formula	space group	method	frequency of the highest optical mode at Γ in the computed cell [cm⁻¹]	energy relative to the composition-weighted average of InSnI$_3$ and InSnBr$_3$ in their C2/m forms [meV/atom]
monoclinic InSnIBr$_2$	C2/m	HSE06	167.9	-0.009